Simulation summary

Crystal  Space group  Case  Functional  Remark  Result
As dangling bond (back-bonded to two Ga) near the Al2O3/As-terminated GaAs(001) interface  -  0.7 Å into the GaAs from interface 1, the upper As-terminated (001) face of GaAs against Al2O3, total charge 0, reaction: among the atoms of As• + HCl, a step that breaks Cl-H and forms As-H and Al-Cl  DFT-r2SCAN  one path at one site in one model; a more direct path may be much lower; only H's modes are counted; not checked against measurements  forward-barrier shift from zero-point motion with hydrogen -0.032 eV; ZPE correction to the forward barrier (D) -0.023 eV; zero-point contribution to the barrier of the back reaction with hydrogen -0.071 eV; change in reverse barrier height due to zero-point energy, D case -0.050 eV; ZPE correction to the reaction energy (H) 0.039 eV; ΔE_ZPE (reaction, D) 0.028 eV
(101)-oriented alpha-cristobalite SiO2 with 4.9 Q3 Si-OH surface sites per nm²  -  band of the symmetric Si-C stretch of CH3 bonded to Si (mixed with the symmetric Si-O stretch of O bonded to two Si; one mode per cell) at the reacting site before the step O-SiMe3* + InMe3 → O-InMe2* + SiMe4 (earlier: SiMe3(NMe2) binds at O-H and loses NMe2 as HNMe2), supercell cross-section 1.6 nm²  r2SCAN+rVV10  such values missed their lab check in r2SCAN+rVV10; less sure, as it couples to atoms that were held  ν̃_harm 600 cm^-1; harmonic vibrational frequency upon H-to-D isotopic substitution 545 cm^-1
gallium monoarsenide  -  sulfur dopant on an arsenic site next to a missing gallium atom, net spin moment: 1 μB for charge -1, 0 μB for charge -2  DFT-r2SCAN  such values missed their lab check  relaxation energy in charge state -1, from the equilibrium geometry of charge state -2 0.09 eV; Huang–Rhys factor in charge state -1, starting from the geometry of charge state -2 6.6; effective mode energy in charge state -1, one-dimensional -1/-2 configuration coordinate 12 meV; relaxation energy in charge state -2, from the equilibrium geometry of charge state -1 0.12 eV; Huang–Rhys factor in charge state -2, starting from the geometry of charge state -1 8.1; effective mode energy in charge state -2, one-dimensional -1/-2 configuration coordinate 13 meV
aluminum monophosphide  F-43m  brittle cleavage parallel to the (111) crystallographic plane, separated into stepped faces in a 7.74 Å by 7.74 Å, 60° simulation cell  PBEsol on rescaled r2SCAN geometries  not checked against measurements; may depend on the slab's thickness  relaxed W_sep (two-surface total, lowest-energy r2SCAN geometry found) 2.24 J m⁻²
clean Al(110) surface after addition of 8.9 O/nm²  -  recoil ejection of Al from the surface, out-of-plane outward kick to Al, recoil energy 15.51 eV, surface bonds 2 Al-Al and 4 Al-O, 0.49 Å below the highest atom, 0.90 nm² cell, T 0 K, one MD run  r2SCAN molecular dynamics  -  Al kinetic energy perpendicular to the surface at 46.45 fs 3.80 eV; Al kinetic energy perpendicular to the surface at 55.45 fs 3.06 eV; Al kinetic energy perpendicular to the surface at 67.5 fs 2.44 eV; Al kinetic energy perpendicular to the surface at 80.78 fs 2.07 eV; Al kinetic energy perpendicular to the surface at 92.54 fs 1.88 eV
La2O3 glass  -  reaction La-O + NH3 → La-NH2 + H-O of one molecule with one La-O bond, after reaction at a representative 2.36 Å La–O bond, attacked La with 6 O neighbours, leaving O with 4 La at 100°, 120°, 133° to the bond  r2SCAN+rVV10  a learned potential made the glass; other bonds change too; the attacked bond doesn't fully break  partial charge of the attacked lanthanum from Bader analysis 2.04 e; Bader effective charge of the departing O atom -1.40 e; partial charge (Bader) on the molecule's N -1.50 e; Bader charge of the transferred hydrogen 0.62 e
monoclinic hafnium(IV) oxide  P21/c  tungsten dopant on a hafnium site next to an interstitial hydrogen atom, 0 charge state, S = 1/2, symmetry close to C1  DD-PBE0 on HSE06 geometries  -  combined contribution of all hydrogen atoms to the net spin magnetisation 0.00 electrons; combined contribution of all hafnium atoms to the net spin magnetisation 0.03 electrons; combined contribution of all oxygen atoms to the net spin magnetisation 0.19 electrons; combined contribution of all tungsten atoms to the net spin magnetisation 0.78 electrons
oxygen interstitial (O_i) in a-In-Ga-Zn-O with In:Ga:Zn = 3:1:1  -  -  HISS  a learned potential made the glass; not checked against measurements; it may sooner change its charge at most sites; a lower hop is often missed  standard deviation over sites of the lowest single-hop barrier (charge -2, the spare oxide ion moves on) 0.44 eV; standard deviation over sites of the lowest single-hop barrier (charge 0, the O-O bond passes to another pair of O) 0.28 eV
gaseous ZnBrI  -  name: bromoiodozinc  binary-encounter-Bethe (BEB) theory on G0W0 levels//ωB97X-D3(BJ)  not checked against measurements  total electron impact ionisation cross-section at 12 eV 0.888 Å²; total electron impact ionisation cross-section at 15 eV 3.14 Å²; total electron impact ionisation cross-section at 20 eV 6.13 Å²; total electron impact ionisation cross-section at 30 eV 9.77 Å²; total electron impact ionisation cross-section at 50 eV 12.1 Å²; total electron impact ionisation cross-section at 70 eV 12.2 Å²
gaseous BH3(SMe2)  -  name: (dimethyl sulfide)trihydridoboron  binary-encounter-Bethe (BEB) theory on G0W0 levels//ωB97X-D3(BJ)  not checked against measurements  total electron impact ionisation cross-section at 12 eV 0.498 Å²; total electron impact ionisation cross-section at 15 eV 1.98 Å²; total electron impact ionisation cross-section at 20 eV 5.15 Å²; total electron impact ionisation cross-section at 30 eV 9.64 Å²; total electron impact ionisation cross-section at 50 eV 12.9 Å²; total electron impact ionisation cross-section at 70 eV 13.4 Å²
bare Ru(0001)  -  band of the rock of CH3 bonded to three Ru (mixed with the torsion of CH3 bonded to three Ru; the higher in wavenumber of 2 such; one mode per cell) at the reacting site after the step SiMe3* → SiMe2* + Me* (earlier: SiMe3(NMe2) dissociates at its bond to NMe2), 1.0 nm² cell  rev-vdW-DF2  not checked against measurements; the product may have lower forms  IR band intensity per simulation cell (electric field along the surface normal) 0.0 km/mol
Ta  Im-3m  interstitial Ir  DFT-r2SCAN  -  QTAIM atomic charge q(Ir) -1.99 e; local magnetic moment on Ir 0 μ_B; relaxation volume ΔV_rel 24.2 Å^3; d_min(Ir-Ta) 2.35 Å
a shorted capacitor of polar (Pca21) Hf0.5Zr0.5O2 (001) between Pd(111) electrodes  -  8 cation planes thick, ordered alloy, fcc Pd strained to fit the film, abrupt single-domain model, polarization counted from cubic fluorite  HSE06 band edges on the r2SCAN+rVV10 line-up  this method missed its lab check; the electrode is strained by up to 5.4%  electron Schottky barrier height with polarization pointing away from the interface 2.77 eV; n-type SBH (polarization into the interface) 3.43 eV; hole barrier Φh at the interface with negative bound polarization charge 2.99 eV; p-type Schottky barrier with polarisation pointing towards the interface 2.34 eV
elementary step cyclo[CH2CHCHCH2CHCHCHCH]* → cyclo[CH2CHCHCHCHCHCHCH]* + H* on the Rh(100) surface  -  -  rev-vdW-DF2  -  C-H bond length in the transition state (breaking bond) 1.22 Å; ν_imag of the transition state (magnitude, slab frozen) 302 cm^-1; net charge on the adsorbate at the saddle point (Bader partitioning) -0.19 e; zero-point vibrational energy correction to the forward reaction barrier -0.08 eV
bare (110)-oriented Mo  -  band of the symmetric C-H stretch of CH2 bonded to C and Zn (one mode per cell) at the reacting site after the step ZnEt2 → ZnEt* + Et*, supercell cross-section 1.1 nm²  r2SCAN+rVV10  such values missed their lab check in r2SCAN+rVV10; the product may have lower forms  ν̃_harm 2996 cm^-1; anharmonic wavenumber estimated from a Morse potential 2863 cm^-1; harmonic vibrational frequency upon H-to-D isotopic substitution 2176 cm^-1
amorphous In-Ga-Zn oxide (In:Ga:Zn = 2:3:1)  -  In atom (bonded to 5 O; 3.14 Å from the defect) at interstitial H (charge -1; as a hydroxyl; nearest metals Ga at 2.4 Å, Ga at 2.8 Å, Zn at 2.8 Å, In at 2.9 Å and In at 3.1 Å)  DFT-r2SCAN  not checked against measurements; a learned potential made the glass; it may ionize in a larger cell; metals trap two of the electrons, and in HSE06 such forms are almost never as stable as charge +1; includes a lasting rearrangement of the glass; without the cell's charged background, about 0.2 eV higher per unit of positive charge; with the core hole its sign may differ  initial-state contribution to the In 1s binding energy shift from the average over In atoms in the defect-free film -0.16 eV; initial-state ΔBE(In 1s) vs. the same atom without the defect 0.20 eV
pristine (1-102) facet of α-Al2O3  -  etch step Cl2(g) → Cl (on 1 Al) + Cl (on 1 O) (Cl2 breaking its Cl-Cl bond), supercell cross-section 1.22 nm²  transition-state theory on HSE06-D3(BJ)//r2SCAN+rVV10  not checked against measurements; a lower path may exist  base-10 logarithm of the reaction rate in s⁻¹ per unoccupied site, starting from the gaseous reactant at 1 Torr and 250 °C 1.9; base-10 logarithm of the reaction rate in s⁻¹ per unoccupied site, starting from the gaseous reactant at 1 Torr and 600 °C 2.1; log base 10 of the per-second reaction rate constant of the adsorbed species at 25 °C 1.2; log base 10 of the per-second reaction rate constant of the adsorbed species at 250 °C 5.9; log base 10 of the per-second reaction rate constant of the adsorbed species at 600 °C 8.4
a single W adatom at an A step (with a square microfacet) of Ag(111)  -  -  transition-state theory on RPBE with r2SCAN+rVV10's prefactor  the same calculation in r2SCAN+rVV10 missed its lab check on barriers; the adatom is metastable, as it's lower once it enters or rearranges the surface  interlayer mass-transport rate per path, hopping mechanism, downward, at 25 °C 39000 s⁻¹; interlayer mass-transport rate per path, hopping mechanism, downward, at 100 °C 1.3e+06 s⁻¹; interlayer mass-transport rate per path, hopping mechanism, downward, at 250 °C 6.6e+07 s⁻¹; interlayer mass-transport rate per path, hopping mechanism, downward, at 400 °C 6e+08 s⁻¹
atomic carbon adsorbed on Al-terminated Ni2Al3(10-11)  -  -  rev-vdW-DF2  -  Bader net charge Q_ads -2.85 e; adsorption-induced work function shift Δφ for a surface area of 1.21 nm² per adsorbate 0.14 eV; top harmonic vibrational frequency of the adsorbed species 650 cm^-1
RuSi  Pm-3m  Co migration by the vacancy mechanism, on Si's site, paired with a vacancy of Si  DFT-r2SCAN  this method missed its lab check; a structure wasn't relaxed in its final electronic state; may not be converged with the cell's size  extrinsic diffusion activation energy (fixed vacancy concentration) 3.07 eV
isolated slab with 8 metal-atom layers built from bulk ferroelectric Pca21 ZrO2 in the (011) orientation  -  polar along c, each face carrying 3 HCl per 38 Å² surface cell  r2SCAN+rVV10  not checked against measurements; includes the effect of the field from its faces' net charge; it may have no barrier to the lower form; only metastable  surface excess energy per unit area relative to the parent crystal and gaseous HCl at 0 K, averaged over both sides -0.103 J m⁻²; E − E_ref (ref.: bulk monoclinic P21/c with isolated HCl at 0 K) 4.5 meV per cation; ΔE above the lowest-energy configuration found for the same film 38 meV per cation
amorphous oxide with a metal composition of In:Ga:Zn = 3:1:2  -  In atom (neighbours O at 2.06, 2.11, 2.17 and 2.19 Å; H at 1.81 Å; nearest metal Zn at 3.01 Å; 1.81 Å from the defect) at an O vacancy holding one H (charge -1; as H on metal; the missing O was bonded to 3 In; nearest metals In at 1.9 Å, In at 2.2 Å, In at 2.2 Å, Zn at 3.5 Å and Zn at 3.5 Å)  LAK ΔSCF on r2SCAN geometries  not checked against measurements; a learned potential made the glass; it may ionize in a larger cell; metals trap two of the electrons, and in HSE06 such forms are almost never as stable as charge +1; includes a lasting rearrangement of the glass; without the cell's charged background, about 0.2 eV higher per unit of positive charge  ΔBE(In 3d) relative to the In mean in the defect-free film -0.23 eV
diffusion of the pair of substitutional Al and a vacancy on Ta sites along the Σ13 (31-40) twin boundary in WC-type TaN  -  -  DFT-r2SCAN  not checked against measurements; not relaxed in its magnetic state  point-defect segregation energy from bulk TaN (negative if exothermic) -2.01 eV
gas-phase dissociation FeCpMe(CO)2 → FeMe(CO)2 + Cp  -  -  ωB97M-V//ωB97X-D3(BJ)  not checked against measurements; the double hybrid and the other functionals disagree; a ground state's spin is unsure  bond dissociation energy D_0 3.44 eV
reaction in water in which H2O2, acting with NH3, oxidizes the Si–Ge bond of SiH3-GeH3 (a molecular model of SiGe)  -  3 further explicit H2O molecules, [etchant] 1 M, preassociated, alternative path, multistep oxidation pathway  ωB97M-V/SMD//B3LYP-D4  this method missed its lab check; the vibrations don't confirm a saddle; ωB97M-V's barriers for Ge and SiGe are far above those from measured etch rates  ΔG‡(25 °C, largest rise from reactants or any earlier minimum) 96.7 kJ mol⁻¹
wurtzite GaN with Cr on 25% of the cation sites  -  stress-free, one quasi-random Ga36Cr12N48 cell  DFT-HSE06  this method missed its lab check; an electronic state is unsure  calculated Eg (counting any defect levels) 1.1 eV
the reaction NH3* + O* → NH2* + OH* on Al/Cu-terminated η2-CuAl(001) (axes b < c < a)  -  -  harmonic transition-state theory on rev-vdW-DF2  this method missed its lab check on barriers  log10 kb (s⁻¹ per site, unit coverages) at 300 °C 10.8
the transition state of the gas-phase protolysis Sb(N(CH3)2)3 + N2H4 → Sb(N(CH3)2)2(NH2NH) + HN(CH3)2  -  singlet path  ωB97X-D3(BJ)  -  imaginary frequency magnitude 1093 cm^-1; Hirshfeld fragment charge (first reactant) 0.12 e
amorphous Si2N2O with 1.7 NH2, 3.4 OH and 3.4 NH per nm², after adsorbing 3.4 HCl per nm²  -  removal of one surface atom as H2O(g), 1.18 nm^2 surface supercell  r2SCAN+rVV10  not checked against measurements; a rebuilt layer, which a real surface needn't reach; an upper bound; one patch of a glass that a learned potential made; the starting surface has a lower form  removal energy at the easiest site found, with any ligands taken from the surface 1.43 eV
tetragonal SrTiO3  I4/mcm  Mg on Ti's site, net spin 1 μB at charge -1 and 0 μB at charge -2  HISS  one charge is never the lowest (negative U); depends on the cell's size; may include a distortion of the host itself  ΔQ (-1/-2) 3.03 amu^½ Å; maximum ionic displacement between the -1 and -2 charge states 0.21 Å
the gas-phase abstraction Pt(CH3)3Cp + F → Pt(CH2)(CH3)2Cp + HF  -  -  PBE0-D3(BJ)//ωB97X-D3(BJ)  the same calculation in ωB97M-V missed its lab check on transition metals' reaction enthalpies  ΔrH(298 K) -146.2 kJ mol⁻¹
a-GaZnO (Ga:Zn = 1:2)  -  O atom (bonded to 1 Ga and 3 Zn; 3.31 Å from the defect) at an O vacancy (charge 0; the missing O was bonded to 4 Zn; nearest metals Zn at 1.5 Å, Zn at 1.6 Å, Zn at 1.9 Å, Zn at 2.2 Å and Zn at 3.1 Å)  LAK on r2SCAN geometries  such values missed their lab check; a learned potential made the glass  ¹⁷O C_Q 2.18 MHz